Simulation summary

Calculations on Si2H6(a) → SiH3SiH2(a) + H(a) on Si-terminated TaSi2(10-12) predosed to a coverage of 7.9 Br atoms/nm² (simulation cell of 1.53 nm² in the surface plane) with harmonic transition-state theory on RPBE//rev-vdW-DF2 (remark: the surface itself rearranges; an adsorbed state may be short-lived; the layer has a lower arrangement that the search missed; the saddle has no imaginary mode on a rigid slab; the layer rearranges into a higher form than its reference, and a lower one may exist; may include a further rebuilding of the surface; DFT didn't follow the whole path) yield a log₁₀(k_−1/s⁻¹), reverse step, per site with θ = 1 for each reacting adsorbate, T = 300 °C of 7.5.

With harmonic transition-state theory on rev-vdW-DF2, we obtain for the reaction Cu(hfac)(cod)* + O* → Cu(cod)* + CF3C(O)2CHC(CF3)O* on Cu(111) (cod: 1,5-cyclooctadiene, hfac: hexafluoroacetylacetonate) (remark: this method missed its lab check on barriers; the saddle is only one stage's, and another may be higher; DFT didn't follow the whole path) a log₁₀(k_−1/s⁻¹), reverse step, per site with θ = 1 for each reacting adsorbate, T = 300 °C of 11.9.

With harmonic transition-state theory on RPBE//rev-vdW-DF2, we obtain for the reaction Ru(C6H6)(chd)* → Ru(cyclo[CH2CHCHCHCHCH])(C6H6)* + H* on Ru(10-11) (chd: 1,3-cyclohexadiene) (remark: an adsorbate's ring lies on the surface, and has nearly left its metal) a log₁₀(k_−1/s⁻¹), reverse step, per site with θ = 1 for each reacting adsorbate, T = 300 °C of -14.5.

Calculations on the reaction CH3CNCH2* → CH3C* + CH2N* on Al/Cu-terminated θ-CuAl2(101) with harmonic transition-state theory on r2SCAN+rVV10//rev-vdW-DF2 (remark: the same calculation in rev-vdW-DF2 missed its lab check on barriers; a lower minimum than the products' lies just after the saddle) yield a log₁₀(k_−1/s⁻¹), reverse step, per site with θ = 1 for each reacting adsorbate, T = 300 °C of 3.3.